DFT results

Calculations on diffusion of interstitial S in zirconium disilicide (ZrSi2) (Cmcm, #63) (stable site: S in place of Si, Si pushed out, slowest path, the [010] direction) with r2SCAN+rVV10 + harmonic transition-state theory on rescaled r2SCAN geometries and vibrations (remark: not checked against measurements; one saddle of the network is mostly a move of host atoms, with an assumed prefactor; most of the impurity would be trapped at vacancies, so a measured diffusivity would be lower) yield a log10 of the diffusion coefficient in m²/s at 100 °C of -38.1, a log10 of the diffusion coefficient in m²/s at 400 °C of -24.1, a log10 of the diffusion coefficient in m²/s at 800 °C of -17.7, a diffusion Ea (local Arrhenius slope, 400 °C) of 2.31 eV and a log₁₀[D₀/(m² s⁻¹)] at 400 °C of -6.8.